Computed values

r2SCAN+rVV10//rev-vdW-DF2 predicts that I-precovered Mo(110) (5.3 I per nm²) with adsorbed MoBr₄ (1.12 nm² cell) (remark: the same calculation in rev-vdW-DF2 missed its lab check on clean surfaces; the layer rearranges into a higher form than its reference, and a lower one may exist; an adsorbed state may be short-lived; it may split as it lands) has a change in adsorption energy from the clean surface (positive if weaker) of 3.35 eV.

HSE06 on r2SCAN geometries gives the 24 Ga atoms in low-density non-crystalline InGaZnO₄ (mass density 5.24 g/cm³) (defect-free, quenched sample 7) (remark: such values missed their lab check; a learned potential made the glass) a mean size of the quadrupole coupling C_Q of ⁷¹Ga (over all) of 18.2 MHz and a mean size of the quadrupole coupling C_Q of ⁷¹Ga (over the 22 bonded to 4 O) of 18.3 MHz.

rev-vdW-DF2//r2SCAN+rVV10 predicts that the ligand transfer O* + Htfac → O-H* + tfac* (tfac = trifluoroacetylacetonate), which hands tfac to a top In atom (originally bonded to 5 O) on clean In₂O₃(111) surface of the bixbyite phase (1.78 nm² cell) (remark: not checked against measurements) has an adsorption energy before reaction (negative if bound) of -0.96 eV, a reaction energy (from the separated reactants to the product) of -1.06 eV and a reaction energy (from the separated reactants to the product, in the surface's lowest form found) of -1.60 eV.

PBEsol predicts that the band of the scissor of AsH2 bonded to Si (one mode per cell) at the reacting site after the step AsH3(g) → AsH2* + H* (at neighbouring atoms of two dimers in one row (bare Si and bare Ge)) on (2×1) reconstruction of clean Si(001) (2.4 nm² cell) (remark: not checked against measurements; the product may have lower forms) has an infrared intensity (per cell, field normal to the surface) of 0.1 km/mol.